Computed values

B1 CaSe, substitutional N on the Se site (N_Se); r2SCAN+rVV10 with HSE06 band edges; number of unpaired electrons per defect of charge +2: 1; number of unpaired electrons per defect of charge +1: 0.00; number of unpaired electrons per defect of charge 0: 1; number of unpaired electrons per defect of charge -1: 0.00
orthorhombic SrHfO3 (No. 62), substitutional Li on the Sr site (Li_Sr); r2SCAN with HSE06 band edges; number of unpaired electrons per defect of charge +1: 0.00; number of unpaired electrons per defect of charge 0: 1; number of unpaired electrons per defect of charge -1: 0.00
Rb2Cu2TiS4 (rubidium copper titanium sulfide) (No. 132), missing Cu atom (V_Cu); r2SCAN with HSE06 band edges; number of unpaired electrons per defect of charge 0: 1; number of unpaired electrons per defect of charge -1: 0.00
Ag2CdSiSe2S2 (No. 5), substitutional N on the Se site (N_Se); r2SCAN with HSE06 band edges (remark: further charges may be stable); number of unpaired electrons per defect of charge 0: 1; number of unpaired electrons per defect of charge -1: 0.00
Ca3WO6 (calcium tungsten oxide) (No. 14), substitutional Cl on the O site (Cl_O), 4e site (0.26, 0.73, 0.43); r2SCAN with HSE06 band edges (remark: further charges may be stable); number of unpaired electrons per defect of charge +1: 0.00; number of unpaired electrons per defect of charge 0: 1
ordered In1.5Al0.5O3 (No. 148), missing O atom (V_O), Wyckoff site 18f, x = 0.02, y = 0.2, z = 0.4; r2SCAN with HSE06 band edges; number of unpaired electrons per defect of charge +2: 0.00; number of unpaired electrons per defect of charge +1: 1; number of unpaired electrons per defect of charge 0: 0.00
ScAl7N8 (Cm), Mg on Al's site, site 2a at 0.51 0 0.01; r2SCAN with HSE06 band edges (remark: further charges may be stable); number of unpaired electrons per defect of charge 0: 1; number of unpaired electrons per defect of charge -1: 0.00
ordered LiTa0.5Nb0.5O3 (No. 146), substitutional W on the Ta site (W_Ta); r2SCAN with HSE06 band edges (remark: further charges may be stable); number of unpaired electrons per defect of charge +1: 0.00; number of unpaired electrons per defect of charge 0: 1